Calculated properties

Calculations on a freestanding Hf0.5Zr0.5O2 membrane with (010) faces and 6 cation layers, derived from the antipolar orthorhombic Pbca polymorph (Miller indices referred to a 10.0 × 5.2 × 5.1 Å cell, alternating Hf and Zr planes, 5 H2O adsorbed per 51 Å² cell on each surface) with r2SCAN+rVV10 (remark: not checked against measurements) yield an energy relative to the bulk monoclinic (P21/c) phase and free H2O at 0 K of -51.3 meV per cation and an energy of the crystal that it was cut from relative to the bulk monoclinic (P21/c) phase of 21.6 meV per cation.
With HSE06 on r2SCAN+rVV10 geometries, we obtain for a slab model of the tetragonal HfO2 (110) surface (P42/nmc, free-standing, 6 cation layers) (planes indexed using lattice constants 3.6, 3.6, 5.2 Å, after adsorption of 2 H2O on each face of the 26 Å² cell) (remark: not checked against measurements; it may have no barrier to the lower form; only metastable) an energy relative to the bulk monoclinic (P21/c) phase and free H2O at 0 K of 117.1 meV per cation.